Computed values

Calculations on cubic AlCo (Pm$\bar{3}$m) (constant hydrostatic P = 4 GPa, tension ∥ [100], other σ$_{ij}$ relaxed, σ and ε referenced to the state under P alone) with r2SCAN meta-GGA (remark: run without spin, though a magnetic state lies lower at the highest stress; past the first instability in r2SCAN) yield a shortest Co-Co distance (among the unstrained crystal's neighbours, at the highest stress) of 2.47 Å, a longest Co-Co distance (among the unstrained crystal's neighbours, at the highest stress) of 4.62 Å, a shortest Al-Al distance (among the unstrained crystal's neighbours, at the highest stress) of 2.47 Å, a longest Al-Al distance (among the unstrained crystal's neighbours, at the highest stress) of 4.62 Å, a shortest Co-Al distance (among the unstrained crystal's neighbours, at the highest stress) of 2.9 Å and a longest Co-Al distance (among the unstrained crystal's neighbours, at the highest stress) of 2.90 Å.